r2SCAN+rVV10 run on KTlO [C2/m] finished: ρ_calc = 6.32 g/cm³, energy relative to competing phases = -95 meV/atom, cohesion energy = 3.17 eV/atom
DD-r2SCANH run on CsNdTe2 [R-3m] (remark: 4f levels left out) finished: computed VBM–CBM gap = 2.34 eV
the study of a defect (r2SCAN+rVV10, against HSE06's band edges) run on AgIn3Sb2Te2 [P-4m2], H interstitial (H_i) finished: formation energy of the defect with the Fermi level at mid-gap, under growth conditions that favour it = 1.48 eV
r2SCAN+rVV10 run on Li2AuSb [F-43m], (111) face finished: specific surface energy = 0.62 J/m^2
DFT-r2SCAN run on PrTiN2 [Pmmn] finished: enthalpy of formation = -1.68 eV/atom
r2SCAN+rVV10 run on Sr2(O2)F2 [C2/m] finished: bulk modulus = 82 GPa
DFT-r2SCAN run on TlThN [P4/nmm], (101) face finished: specific surface energy = 0.83 J/m^2
DFT-HSE06 run on TlPrS2 [R-3m] (remark: 4f levels left out) finished: computed minimum direct energy gap = 2.96 eV
DFT-r2SCAN run on Ta3GeC2 [P63/mmc], (0001) surface finished: specific surface energy = 1.86 J/m^2
DFT-r2SCAN run on MgZnS2 [Pna2_1], (010) face finished: semilocal ionization energy = 6.58 eV, electron affinity (semilocal DFT) = 3.15 eV
r2SCAN+rVV10 run on LaSn5 [Immm] finished: bulk modulus = 58 GPa
r2SCANh run on La20Ag3CuS32 [I-4] finished: computed band-gap energy (incl. SOC) = 1.98 eV, ρ_calc = 5.25 g/cm³, energy relative to competing phases = 43 meV/atom
G0W0@r2SCAN run on Zn3Mo2O9 [P2_1/m], start: r²SCAN finished: lowest direct Eg^QP (G0W0 from r2SCAN) = 5.83 eV, G₀W₀/r²SCAN gap difference Eg(direct) − Eg(fundamental) = 0.00 eV
r2SCAN+rVV10 run on CsZnInSe3 [Cmcm], (010) face finished: ionization potential = 2.90 eV
r2SCAN+rVV10 run on AgAuTeSe3 [P2_1/m] finished: bulk modulus = 34 GPa
r2SCAN, against HSE06's band edges run on MgZn2Se3 [Cc], Na incorporated on the Mg sublattice (NaMg) finished: acceptor ionization energy = 0.60 eV, energy separation between the deepest defect level and the nearest band edge = 0.60 eV
r2SCAN+rVV10 run on ZnAl2GeN4 [I-42m] finished: ρ_calc = 4.77 g/cm³, energy relative to competing phases = 9 meV/atom, cohesion energy = 5.08 eV/atom
band alignment in G0W0 (on r2SCAN's bands) run on Ba3Y2O6 [I4/mmm], (001) face (remark: edges about 0.4 eV higher on a face of like energy) finished: G₀W₀ ionization energy (IE) of the lowest-energy facet = 5.56 eV, E_vac − E_CBM (G0W0, most stable face) = 1.18 eV
DFT-r2SCAN run on MgNi2F6 [P-31m] finished: total magnetic moment per atom = 0.44 Bohr magnetons per atom
DFT-r2SCAN run on Zr26NbP27 [Fm-3m] finished: total magnetic moment per atom = 0.00 Bohr magnetons per atom
DFT-r2SCAN run on BaAuO2 [C2/m] finished: computed VBM–CBM gap = 1.58 eV
DFT-HSE06 run on Hg2Sn3Se8 [C2/m] finished: computed VBM–CBM gap = 0.82 eV
r2SCAN+D4 run on Sb2TeS6 [C2/m], (310) surface (remark: perhaps lowered by a distortion) finished: specific surface energy = 0.23 J/m^2
DFT-r2SCAN run on CeRhZn2 [Cmcm], (100) face finished: WF = 3.32 eV